First-principles data

## elementary step Al(CH3)2ClF* + RuF4* → Ru(CH3)F4* + Al(CH3)ClF* on Al/Ru-terminated RuAl(110)
optB88-vdW//rev-vdW-DF2 results
remark: this method puts whole depositions too far uphill; an adsorbate has partly split
reaction energy at infinite separation of the adsorbed species: -0.26 eV

## *HCHO → *HCO + *H on CH2CHCHCH2*-precovered Mo(110), 1.8 CH2CHCHCH2* nm⁻², surface cell area 1.12 nm²
RPBE//rev-vdW-DF2 results
remark: not checked against measurements; the layer has a lower arrangement that the search missed
reaction energy at infinite separation of the adsorbed species: -0.43 eV

## the reaction CH3CH2I* → CH2CH2I* + H* on Ru(0001) precovered with 5.9 Cl per nm², 1.02 nm² cell
rev-vdW-DF2 results
remark: not checked against measurements
reaction energy at infinite separation of the adsorbed species: 0.53 eV

## reaction cyclo[CH2CH2CHCHCH]* → CpH* + H* on Mo/Si-terminated tetragonal MoSi2(110)
optB88-vdW//rev-vdW-DF2 results
remark: not checked against measurements
reaction energy at infinite separation of the adsorbed species: -0.05 eV

## the reaction HCOOH* → CHOH* + O* on Rh(111) precovered with 1.9 acac per nm², 1.57 nm² cell, acac: acetylacetonate
optB88-vdW//rev-vdW-DF2 results
remark: not checked against measurements
reaction energy at infinite separation of the adsorbed species: 0.26 eV

## the reaction PH2* → PH* + H* on Co/Si-terminated CoSi2(110)
rev-vdW-DF2 results
remark: not checked against measurements
reaction energy at infinite separation of the adsorbed species: -0.01 eV

## splitting of CH2NN* into co-products CH2* and N2* on the (111) face of platinum
optB88-vdW//rev-vdW-DF2 results
remark: not checked against measurements
reaction energy at infinite separation of the adsorbed species: -0.85 eV

## Al(C2H5)3_ads + CuCl_ads → Al(C2H5)3Cl_ads + Cu_ads on mixed Al/Cu-terminated θ-CuAl2(101)
r²SCAN+rVV10//rev-vdW-DF2 results
remark: this method puts whole depositions too far uphill
reaction energy at infinite separation of the adsorbed species: 0.36 eV